{"formula": "LaPdBi", "sg": "F-43m", "xc": "HSEsol", "volume [Å³/atom]": 26.6}
{"formula": "Eu₉MgB₂₀O₄₁S₂", "sg": "P6₃/m", "xc": "revPBE", "lattice constant a [Å]": 8.419, "lattice constant c [Å]": 25.469}
{"formula": "Ba2GaSe4", "sg": "P21/c", "xc": "hybrid DFT (HSE06)", "volume [Å³/atom]": 31.2}
{"formula": "SrHI₃O₉", "sg": "P2₁/c", "xc": "HSE06, corrected for spin-orbit coupling", "computed least direct gap [eV]": 4.70}
{"formula": "rock-salt barium monoselenide", "sg": "Fm-3m", "xc": "r²SCAN+D3", "remark": "of the electrons alone, at long wavelengths", "refractive index": 2.19, "birefringence": 0.000, "measured": "refractive index 2.268 (cubic, at 589 nm, 298 K)"}
{"formula": "dilithium hexafluorozirconate", "sg": "P-31m", "xc": "B3LYP", "remark": "the highest polar mode's", "TO phonon at Γ [cm⁻¹]": 486}
{"formula": "TbB4", "sg": "P4/mbm", "xc": "SCAN", "elastic constant C33 [GPa]": 458, "elastic constant C44 [GPa]": 116, "elastic constant C66 [GPa]": 140}
{"formula": "huntite-type gadolinium ferroborate", "xc": "optB86b-vdW", "spin moment of Gd [μB]": 6.82, "spin moment of Fe [μB]": 3.77}